DFT results

Within r²SCAN, ScPt2Al4 (Pnma) is found to have a reflectance (450 nm) of 49 %, a reflectance (550 nm) of 51 %, a reflectance (633 nm) of 54 % and a reflectance (650 nm) of 55 %.